Compound	Space group	Functional	Remark	net magnetization [μB/atom]
NaCaAlGeO5	P21	r²SCAN	-	0.00
Mg9PtAu8Sn9	I-4m2, No. 119	r²SCAN	-	0.00
Al2SbAs	Pmn21, No. 31	HSEsol	-	0.00
Ti2HgO	P-3m1	r²SCAN	the magnetic order is undecided	0.03
LiPd2GaSe4	P4/nmm, No. 129	r²SCAN	-	0.00
RbBa2VO5	I4/mcm	r²SCAN	-	0.00
PbS	P-6m2	r²SCAN	-	0.00
CeMgSc4Nb6O24	P-1, No. 2	r²SCAN	-	0.00